Calculated properties

AgCuCoAl in F-43m, no. 216, at 10 GPa | PBEsol (remark: doubtful) | spin polarisation near the Fermi level: 2.31 % | maximum atom-resolved spin moment: 0.355 Bohr magnetons